Formula  Space group  System  Theory  Remark  Result
(1 0 0)-oriented HfGa2 surface  Cmmm, orthorhombic  5.9 Å thick layer  r2SCAN  -  surface energy 1.7 J/m²
BaAgF5  P-1, triclinic  -  PBEsol  -  bulk modulus 24 GPa
In2AlGa2As4Bi  C2221, orthorhombic  -  HSEsol  doubtful: it includes the strain energy of another functional's geometry  energy of mixing from In2Al3As4Bi and In2Ga3As4Bi in the I-4m2 structure 8.844 meV/atom
(1 0 0)-oriented Ba2Au2Sn surface  Immm, orthorhombic  7.1 Å thick layer  HSEsol  -  work function 2.7 eV
Ba3SnCl2  Immm, orthorhombic  -  PET-OMat-S (machine-learned potential)  -  formation energy -1.6 eV per atom
La2TiIr3Si4  P-4m2, tetragonal  neutral H_i defect, 30-atom host supercell  PBEsol  -  density of states within about 0.4 eV of the Fermi level 0.614 states/eV per atom
(0 1 0)-oriented Cs2AgVS4 surface  Fddd, orthorhombic  17.4 Å thick layer  N12  -  electron affinity 3.5 eV
Zr5Te4  I4/m, tetragonal  Ta_Zr defect (12-fold site), dopant: Ta, 6.67%  optB88-vdW  -  density of states within about 0.4 eV of the Fermi level 0.615 states/eV per atom